First-principles data

With DFT-r2SCAN, we obtain for 54R-ZnS an electron mass (in the ab plane) of 0.21 m_e and an electron mass (along c) of 0.25 m_e. In the lab, ZnS (wurtzite, P63mc) shows an electron mass of 0.28 m_e (in the basal plane) and an electron mass of 0.28 m_e (along c).
Calculations on FeRuP [P4/nmm] with DFT-r2SCAN yield a field gradient Vzz (Fe) of 2.73 ×10²¹ V/m², a field gradient's asymmetry (Fe) of 0.00, a field gradient Vzz (Ru) of -1.57 ×10²¹ V/m², a field gradient's asymmetry (Ru) of 0.00, a quadrupole coupling size (Ru) of 17.5 MHz and a highest NQR line (Ru) of 5.24 MHz.
With r2SCAN shifted to the HSE06 gap, we obtain for Bi5CuS8 [C2] a refractive index at long wavelengths of 3.50, an electronic permittivity of 12.2, a refractive index at 589 nm of 4.43, a birefringence at long wavelengths of 0.278, a birefringence at 589 nm of 0.646 and an onset of direct absorption at 1 per μm of 1.57 eV.
Calculations on Tl2CaCl3F [Immm] with r2SCAN+rVV10 shifted to the HSE06 gap yield an onset of direct absorption at 1 per μm of 4.04 eV, a calculated onset above band gap of 0.08 eV, an onset of direct absorption at 10 per μm of 4.96 eV, a direct absorption at 589 nm of 0.00 per μm and an efficiency of an ideal solar cell 0.5 μm thick by direct absorption of 0.0 %.
With r2SCAN+rVV10 shifted to the HSE06 gap, we obtain for C14H30CuN8O2S2 [P-1] a refractive index at long wavelengths of 1.68, an electronic permittivity of 2.83, a refractive index at 589 nm of 1.70, a birefringence at long wavelengths of 0.183, a birefringence at 589 nm of 0.198 and a Abbe number of 42.
With DFT-r2SCAN, we obtain for BaZn3V2O8(OH)2 [R-3m] an electrons per atom (filled shells, O 2p) of 5.0, a band centre from the valence band top (filled shells, O 2p) of -2.69 eV, an electrons per atom (filled shells, H 1s) of 0.3 and a band centre from the valence band top (filled shells, H 1s) of -7.00 eV.
Calculations on Sc5Sn3P [P63/mcm] with DFT-r2SCAN yield a mean Bader charge (Sc) of 1.47 e, a mean Bader charge (Sn) of -1.87 e and a mean Bader charge (P) of -1.75 e.
Calculations on La15Y4Sc [P4/mmm] with DFT-r2SCAN yield a volume of 36.8 Å³/atom.
Calculations on HgGa4As4S [R3m] with r2SCAN shifted to the HSE06 gap yield a refractive index at 589 nm (across c) of 3.57 and a refractive index at 589 nm (along c) of 3.74.
With DFT-r2SCAN, we obtain for Pd2V2O7 [C2/c] a distance to the next valence band of 0.01 eV.
With r2SCAN+rVV10 shifted to the HSE06 gap, we obtain for C2H16N2Na4O16P4Zn [P-1] a refractive index at long wavelengths of 1.59, an electronic permittivity of 2.53, a refractive index at 589 nm of 1.60, a birefringence at long wavelengths of 0.018, a birefringence at 589 nm of 0.019 and a Abbe number of 72.
Calculations on La2MnIn8 [P4/mmm] with DFT-r2SCAN yield a nearest neighbours (Mn–In) of 2.84 Å, a nearest neighbours (In–In) of 3.04 Å and a nearest neighbours (La–In) of 3.33 Å.
Calculations on Ca2MnAl2Si4BO16 [P-1] with DFT-HSE06 yield a calculated band gap of 1.40 eV.
Calculations on Ta12MoO33 [C2] with DFT-r2SCAN yield an elastic constant (C11) of 334 GPa, an elastic constant (C12) of 129 GPa, an elastic constant (C13) of 89.2 GPa, an elastic constant (C22) of 365 GPa, an elastic constant (C23) of 114 GPa and an elastic constant (C33) of 344 GPa.
With DFT-r2SCAN, we obtain for W2Co3Rh3 [Pm] an elastic constant (C44) of 107 GPa, an elastic constant (C55) of 119 GPa, an elastic constant (C66) of 113 GPa, an elastic constant (C15) of 3.9 GPa, an elastic constant (C25) of 10.6 GPa and an elastic constant (C35) of -14.3 GPa.
With DFT-r2SCAN, we obtain for Mg8Au2Ge [Immm] a states at the Fermi level per eV per atom of its element (Au 5d) of 0.026, a states at the Fermi level per eV per atom of its element (Ge 4s) of 0.031 and a states at the Fermi level per eV per atom of its element (Ge 4p) of 0.45.
Calculations on Nb2Ni3Ge [P63/mmc] with DFT-r2SCAN yield a field gradient Vzz (Nb) of -1.14 ×10²¹ V/m², a field gradient's asymmetry (Nb) of 0.00, a quadrupole coupling size (Nb) of 8.81 MHz, a highest NQR line (Nb) of 1.47 MHz, a field gradient Vzz (Ni) of -0.53 ×10²¹ V/m² and a field gradient's asymmetry (Ni) of 0.82.
Calculations on ZnGa2Al3 [P-1] with DFT-r2SCAN yield a mean Bader basin volume (Zn) of 16.2 Å³, a mean Bader basin volume (Ga) of 18.7 Å³ and a mean Bader basin volume (Al) of 14.4 Å³.
With DFT-r2SCAN, we obtain for La2Pt4GeSb3 [P-4m2] an energy of formation of -0.99 eV/atom.
Calculations on CoCr3P6Te2O24 [P1] with r2SCAN+U yield a shear modulus of 39.7 GPa, a Young's modulus of 96.9 GPa, a Poisson ratio of 0.22, a density of 3.82 g/cm³, a hydrostatic bulk modulus of 56.5 GPa and a universal anisotropy index of 0.77.
With r2SCAN+rVV10, we obtain for Rb2HgI4 [P21/m] a calculated band gap of 2.26 eV.
With r2SCAN+SOC, we obtain for Sr2Pd3O8 [R-3m] a r2SCAN gap with the coupling of 0.82 eV.
Calculations on ScCoGe [P-62m] with DFT-r2SCAN yield a plasma frequency of 2.42 eV, a rms Fermi velocity of 3.62 ×10⁵ m/s, a resistivity times mean free path of 33.3 ×10⁻¹⁶ Ω m², a lowest plasma frequency of 1.17 eV, a highest plasma frequency of 3.85 eV and a resistivity times mean free path along best axis of 13.9 ×10⁻¹⁶ Ω m².
With r2SCAN+rVV10, we obtain for CsKNpS3 [C2/c] an energy of formation of -1.64 eV/atom.